{"formula": "aniline adsorbed on diamond(100)-(2×1), with one H on each dimer atom", "case": "coverage 0.99 per nm², intact", "xc": "r2SCAN+rVV10", "remark": "not checked against measurements", "adsorption energy (negative if bound) [eV]": -0.50}
{"formula": "SiI3OC(CH3)(CHC(CH3)(O))(ad) on the (011) face of PtSi ending in a layer of Si (b axis shortest, c axis longest)", "xc": "optB88-vdW//rev-vdW-DF2", "remark": "the same calculation in rev-vdW-DF2 missed its lab check; a lower, chelated state may have been missed", "adsorption energy (negative if bound) [eV]": -2.94, "formation energy (against CH4(g), H2O(g), SiH4(g), HI(g) and H2(g)) [eV]": -0.25}
{"formula": "cyclo[C(CH2CH3)CH2CH2CH2CH2CH] adsorbed on Mo(321)", "xc": "rev-vdW-DF2", "remark": "this method missed its lab check", "adsorption energy (negative if bound) [eV]": -1.92, "formation energy (against CH4(g) and H2(g)) [eV]": 4.41}
{"formula": "CH3NH2 adsorbed on NiSi(111) exposing both Ni and Si atoms", "xc": "r2SCAN+rVV10//rev-vdW-DF2", "remark": "the same calculation in rev-vdW-DF2 missed its lab check", "adsorption energy (negative if bound) [eV]": -1.70, "formation energy (against CH4(g), NH3(g) and H2(g)) [eV]": -0.55}
{"formula": "cyclic adsorbate cyclo[C(CH2)CHCHCHCH] on an Ir(111) slab", "xc": "r2SCAN+rVV10//rev-vdW-DF2", "remark": "the same calculation in rev-vdW-DF2 missed its lab check", "adsorption energy (negative if bound) [eV]": -4.30, "formation energy (against CH4(g) and H2(g)) [eV]": 4.54}
{"formula": "BF3 adsorbed on a free monolayer of MoS2, with one top S in 16 missing", "case": "coverage 0.72 per nm², intact", "xc": "rev-vdW-DF2//r2SCAN+rVV10", "remark": "not checked against measurements", "adsorption energy (negative if bound) [eV]": -0.20}
{"formula": "SiF4 adsorbed on CoSi2(110) exposing both Co and Si atoms", "xc": "rev-vdW-DF2", "remark": "this method missed its lab check", "adsorption energy (negative if bound) [eV]": -0.22, "formation energy (against HF(g), SiH4(g) and H2(g)) [eV]": -5.37}
{"formula": "HfCp2Cl2 adsorbed on amorphous SiO2 with 4.1 Si-CH3 per nm²", "case": "coverage 0.69 per nm², intact", "xc": "ωB97M-V//r2SCAN+rVV10", "remark": "not checked against measurements; one small patch, and a learned potential made the glass", "adsorption energy (negative if bound) [eV]": -0.79}
{"formula": "SiH2(NEt2)2 adsorbed on Si(100)-(2×1), with one OH and one H on each dimer, and every OH on the same side of the row", "case": "coverage 0.42 per nm², intact", "xc": "HSE06-D3//r2SCAN+rVV10", "remark": "not checked against measurements", "adsorption energy (negative if bound) [eV]": -0.82}
{"formula": "ZnEt2 adsorbed on 4H-SiC(0001), with one H on each top Si atom", "case": "coverage 0.64 per nm², intact", "xc": "r2SCAN+rVV10", "remark": "not checked against measurements", "adsorption energy (negative if bound) [eV]": -0.38}
{"formula": "Rh(acac)(cod) adsorbed on Rh(111)", "case": "acac: acetylacetonate, cod: 1,5-cyclooctadiene", "xc": "rev-vdW-DF2", "remark": "this method missed its lab check", "adsorption energy (negative if bound) [eV]": -2.69, "formation energy (against Rh(s), CH4(g), H2O(g) and H2(g)) [eV]": 10.86}
{"formula": "atomic Cl adsorbed on hydroxylated monoclinic HfO2(-111), with 2.3 terminal OH, 2.3 bridging OH and 2.3 H2O per nm²", "case": "coverage 0.76 per nm²", "xc": "rev-vdW-DF2//r2SCAN+rVV10", "remark": "not checked against measurements", "adsorption energy (negative if bound) [eV]": -1.32, "adsorption energy (against half a free Cl2 molecule) [eV]": 0.09}